First-principles data

Compound, Space group, Case, expt., Theory, Remark, Result
AgCsTeS3, "P21/c, #14", "point defect Cd_Ag, sublattice concentration 1/4", -, PET-OMat-S (machine-learned potential), -, substitution energy -0.6 eV
Ga4CuPt3Y2, "P-4m2, #115", "point defect Pt_Ga[0] (site 3 of 3), simulation box of 30 atoms", -, r²SCAN, -, density of states within about 0.4 eV of the Fermi energy 0.489 states/eV per atom
Pd3Sc2Mg, "P4/mmm, #123", -, -, MACE-MPA-0 (machine-learned potential), without LO-TO splitting, highest optical phonon frequency at Γ 268 1/cm
gersdorffite-Pca21 (NiAsS), -, "(010) surface, 16.8 Å thick layer", -, HSE06, doubtful: it includes the strain energy of another functional's geometry, surface energy per unit area 0.6 J/m2
Nb2Ta2Ti, "C2/m, #12", "(110) surface, 13.0 Å thick layer", -, r²SCAN, -, density of states within about 0.2 eV of the Fermi energy 1.397 states/eV per atom
Mo4P3As5, "Cm, #8", "point defect O_i[0], simulation box of 36 atoms", -, PBEsol, -, density of states within about 0.4 eV of the Fermi energy 0.339 states/eV per atom
AgPdY2, "P4/mmm, #123", "(110) surface, 19.8 Å thick layer", -, r2SCAN+rVV10, -, surface energy per unit area 1.2 J/m2
VIn2MgO6, "R3, #146", "point defect v_In[0] (site 2 of 2), simulation box of 40 atoms", -, HSE06, -, total spin magnetic moment of the cell 1 Bohr magnetons; maximum local spin moment 0.977 Bohr magnetons
AgAu2Nb, "R3m, #160", -, -, MACE-MPA-0 (machine-learned potential), without LO-TO splitting, highest optical phonon frequency at Γ 178 1/cm
chalcopyrite AlCuSe2, "I-42d, #122", "point defect Ru_Cu, sublattice concentration 1/8", undoped AlCuSe2 (I-42d): band gap = 2.67 eV (direct), HSE06, -, theoretical largest energy gap near the Fermi level 1.858 eV; theoretical HOMO-LUMO energy gap ΔE_HL 1.858 eV; total spin magnetic moment of the cell 3 Bohr magnetons; maximum local spin moment 2.162 Bohr magnetons
K2PdF6, P-3m1, "neutral F vacancy, 27-atom cell", -, HISS, -, theoretical largest energy gap near the Fermi level 4.353 eV; theoretical HOMO-LUMO energy gap ΔE_HL 4.353 eV; total spin magnetic moment of the cell 1 Bohr magnetons; maximum local spin moment 0.620 Bohr magnetons
stannite-type ZnCu2SiTe4, -, "point defect Sc_Zn, sublattice concentration 1/5", -, r²SCAN, doubtful, substitution energy -0.8 eV
Zn2CuPd6, "Fmmm, #69", "(100) surface, 6.0 Å thick layer", -, r²SCAN, -, work function 4.9 eV
Pt4S3Se5, "Cm, #8", "freestanding sheet, thickness 1 layer", -, r2SCAN+D3(BJ)-ATM, -, theoretical band-gap energy 1.7 eV
Bi2GaZr3Ta2Hf, "Amm2, #38", -, -, vdW-DF3-opt2, doubtful: it includes the strain energy of another functional's geometry, enthalpy of mixing ΔH_mix from the P-62m end members Hf3Zr3GaBi2 and Ta3Zr3GaBi2 -2.800 meV/atom
In4SbSe3, "I4/mmm, #139", "(100) surface, 14.7 Å thick layer", -, r2SCAN+D3(BJ), -, work function 4.2 eV